Calculated properties

[B3LYP-D4/C-PCM with 12 explicit outer waters] [NiF4(H2O)2]²⁻ dissolved in water, octahedral, spin multiplicity 3 (remark: a species may have a lower form): average nickel–fluorine bond length = 2.046 Å, mean Ni–O(water) bond distance = 2.129 Å, total number of HBs donated to the outer solvating waters = 4, count of accepted hydrogen bonds from outer-sphere water = 10
[B3LYP-D4/C-PCM with 12 explicit outer waters] aqueous [NiF2(OH)(H2O)3]⁻, octahedral, triplet: average nickel–fluorine bond length = 2.071 Å, mean nickel–oxygen distance for coordinated OH⁻ = 2.029 Å, mean Ni–O(water) bond distance = 2.129 Å, total number of HBs donated to the outer solvating waters = 6, count of accepted hydrogen bonds from outer-sphere water = 8